Crystal & Symmetry & System & Method & Remark & Result \\
\hline
InGaTe2 & P-6m2 & Cl substituting for Te (next to 3 Ga), 1 in 16 & PBE+D3(BJ) & - & cell parameter a 4.213 angstrom; unit-cell edge length c 16.90 angstrom; mean dopant-site bond length (CN = 3) 2.669 angstrom; relative variation of the volume per atom 0.071 % \\
Mg6SnPbO2 & I4/mmm & B substituting for O, 1 in 6 & r2SCAN+rVV10 & - & density of electronic states g(E) within roughly 0.4 eV on either side of the Fermi level 0.254 states/eV per atom \\
ordered GaSe$_{0.75}$S$_{0.25}$ & P3m1 & - & PBE+D3(BJ) & - & cell parameter a 3.739 angstrom; unit-cell edge length c 15.84 angstrom \\
ordered Si$_{0.75}$Ge$_{0.25}$C & P$\bar{4}$3m & - & PBE & - & bulk modulus 202 GPa \\
ordered Ga$_{0.4}$Al$_{0.6}$As$_{0.8}$Sb$_{0.2}$ & R3m & (11$\bar{2}$0)-oriented surface, 6.2 Å thick film & PBE+D3(BJ) & doubtful: it includes the strain energy of another functional's geometry & surface energy σ 0.9 J m-2 \\
Hg$_{2}$La & P6/mmm & (11$\bar{2}$0)-oriented surface, 5.0 Å thick film & r2SCAN+D4 & - & density of electronic states g(E) within roughly 0.2 eV on either side of the Fermi level 1.294 states/eV per atom \\
hexagonal SnNi$_{3}$ & - & (0001)-oriented surface, 8.5 Å thick film & optB88-vdW & - & work function Φ 4.7 eV \\
VTiO$_{4}$ & Cmmm & (010)-oriented surface, 9.9 Å thick film & PBE & - & mean nearest-neighbour (NN) spacing 1.897 angstrom; slab thickness between the outermost nuclei 8.976 angstrom; minimum nearest-neighbour distance 1.802 angstrom \\